First-principles data

With LDA, we obtain for a sheet of Mo$_{3}$Se$_{2}$STe$_{3}$ (remark: doubtful: the cell and its end members may not have kept one structure) a mixing energy relative to isostructural MoSeTe and MoSTe sheets of -3.330 meV atom⁻¹.
Calculations on a sheet of Mo$_{4}$Se$_{3}$STe$_{4}$ with PBEsol (remark: doubtful: the cell and its end members may not have kept one structure) yield a mixing energy relative to isostructural MoSeTe and MoSTe sheets of -2.085 meV atom⁻¹.